gittinsite (ZrCaSi₂O₇), Ge-on-Si substitution, 1 in every 6 substituted; r2SCAN; energy of substitution 3.76 eV
GaAg₂SrGe (I4mm), Zn-on-Ag substitution, 1 in every 10 substituted; r2SCAN; energy of substitution -0.25 eV
MoB (C2/c), Mg-on-Mo substitution, 1 in every 14 substituted; AM05 (remark: doubtful: it includes the strain energy of another functional's geometry); energy of substitution 1.42 eV
SiO₂ (P6₃22), Re-on-Si substitution, 1 in every 12 substituted; PBEsol (remark: doubtful: the cell's symmetry or starting geometry may have kept it from a lower structure); energy of substitution 8.30 eV
Pd2Cu13 (P-1), Ag substituting for Pd, 1 in 4; r2SCAN+SOC (remark: doubtful: it includes the strain energy of another functional's geometry); energy of substitution 0.77 eV
stannite ZnCu₂GeSe₄ (I4̄2m), Sn-on-Zn substitution, 1 in every 4 substituted; WC (remark: doubtful: it includes the strain energy of another functional's geometry); energy of substitution 1.24 eV
Bi₂Ca₂Se₅ (P3̄m1), Mg-on-Ca substitution, 1 in every 8 substituted; HSE06+D3(BJ); energy of substitution 1.84 eV
Zn₂Cd₂S₃Se (R3m), In-on-Cd substitution (site 1 of 2), 1 in every 8 substituted; PBEsol; energy of substitution 1.00 eV